Computed values

antipolar o-Hf$_{0.5}$Zr$_{0.5}$O$_{2}$ (100) film (Pbca, freestanding, 7 cation layers thick), 10.0 x 5.2 x 5.1 Å reference cell for hkl, interleaved Hf and Zr planes, uncovered surfaces | HSE06 on r²SCAN+rVV10 geometries (remark: not checked against measurements) | absolute vacuum-level difference between the two surfaces 0.15 eV